Computed values

Formula, Case, Theory, Remark, Transition-state energy referenced to the vapor-phase reactant [eV]
the reaction Rh(MeCp)(chd)* → Rh(MeCp)* + chd* on Rh(111) precovered with 7.6 O per nm², "1.57 nm² cell, chd: 1,3-cyclohexadiene", r2SCAN+rVV10//rev-vdW-DF2, the same calculation in rev-vdW-DF2 missed its lab check on clean surfaces' barriers; the layer has a lower arrangement that the search missed; the search may have missed a lower arrangement of the layer; any barrier to entering the layer is left out; DFT didn't follow the whole path; the slab's lower magnetic state isn't used, -0.66
SiH2F2(ads) → SiH2F(ads) + F(ads) on CoSi2(110) with mixed Co/Si termination, -, optB88-vdW//rev-vdW-DF2, "the same calculation in rev-vdW-DF2 missed its lab check; a lower path, on which other bonds change too, may exist; it probably has a faster way to split; a reactant or product has no intact minimum", 0.54